Calculated properties

* the reaction SiH4* → SiH3* + H* on Mo(110) precovered with 1.7 (CH3)3CN per nm², 1.75 nm² cell: harmonic transition-state theory on optB88-vdW//rev-vdW-DF2 (remark: the same calculation in rev-vdW-DF2 missed its lab check on clean surfaces' barriers; no saddle was found on the path) common logarithm of the reaction probability per surface collision from the gas phase at 300 °C, layer blocking not included 0.0
* reaction Ru(PhEt)(chd)* → Ru(cyclo[C(CHCH3)CHCHCHCHCH])(chd)* + H* on Ru(0001) precovered with 5.0 O per nm², 1.59 nm² cell, PhEt: ethylbenzene, chd: 1,3-cyclohexadiene: harmonic transition-state theory on optB88-vdW//rev-vdW-DF2 (remark: the same calculation in rev-vdW-DF2 missed its lab check on clean surfaces' barriers; any barrier to entering the layer is left out; may be too fast, as any rise to the separated fragments isn't counted) common logarithm of the reaction probability per surface collision from the gas phase at 300 °C, layer blocking not included 0.0